{"compound": "Mg1 Na6 O16 S4(2 -1 2) surface", "space_group": "#1", "method": "r2SCAN+rVV10", "remark": "a learned potential puts a cut that couldn't be used 0.18 J/m² lower", "depth of the valence band maximum below the vacuum level in semilocal DFT [eV]": 7.13, "semi-local DFT electron affinity (EA) [eV]": 1.08}
{"compound": "Cs2TcO3F3", "space_group": "Cmc21", "method": "r2SCAN+rVV10", "density [g/cm3]": 4.80, "E_hull (compound itself excluded from the hull) [meV/atom]": 21, "E_coh [eV per atom]": 4.53}
{"compound": "Li2Hf2Ti2O9", "space_group": "P-3c1", "method": "r²SCAN", "net magnetization [μB/atom]": 0.0}
{"compound": "Al1 Co4 Si3(3-1-21) surface", "space_group": "#146", "method": "r²SCAN", "surface energy per unit area [J/m²]": 2.3}
{"compound": "Ba3W2O9", "space_group": "R-3c", "method": "r²SCAN", "density [g/cm3]": 7.36, "E_hull (compound itself excluded from the hull) [meV/atom]": 0, "E_coh [eV per atom]": 6.32}
{"compound": "Ac1 K1 Te2", "space_group": "#227", "method": "r2SCAN+rVV10", "heat of formation [eV per atom]": -1.8}
{"compound": "ordered Hf0.2Ti0.8Ni3", "space_group": "#83", "method": "BEEF-vdW", "volume [Å^3/atom]": 12}
{"compound": "ordered BeSn0.5Si0.5As2", "space_group": "#7", "method": "the study of doping limits (r2SCAN, against HSE06's band edges)", "p-type doping limit above the VBM [eV]": -0.61, "depth of the n-type pinning level below the bottom of the conduction band [eV]": 0.23}
{"compound": "U2Co3Be", "space_group": "P63/mmc", "method": "GGA-PBEsol", "modulus of rigidity [GPa]": 81, "Young's modulus [GPa]": 214}
{"compound": "Au3 Cu1 Ta8", "space_group": "#47", "method": "r²SCAN", "heat of formation [eV per atom]": -0.1}
{"compound": "epsilon-InSe", "space_group": "P-6m2", "system": "(10-12) surface", "method": "r2SCAN+rVV10", "remark": "may be polar", "surface energy per unit area [J/m²]": 0.7}
{"compound": "ZnScAlO4", "space_group": "R3m", "method": "r²SCAN", "incompressibility [GPa]": 192}
{"compound": "Fe5 Ni4", "space_group": "#12", "method": "r²SCAN", "net magnetization [μB/atom]": 1.9}
{"compound": "Si4 Th3(1 0 1) surface", "space_group": "#71", "method": "r²SCAN", "work function [eV]": 3.4}
{"compound": "Li1 O3 W1(1 0 1) surface", "space_group": "#14", "system": "against: TiO2", "method": "band alignment in G0W0 (on r2SCAN's bands)", "remark": "about 0.7 eV less on a face of like energy", "IP (G0W0) [eV]": 5.96, "G0W0 electron affinity [eV]": 3.92, "G0W0 valence band offset (hole barrier) from rutile TiO2 [eV]": -2.21, "minimum band offset relative to rutile TiO2 (G0W0) [eV]": -2.21}
{"compound": "Ca1 Ga4 O7", "space_group": "#15", "method": "r²SCAN", "incompressibility [GPa]": 114}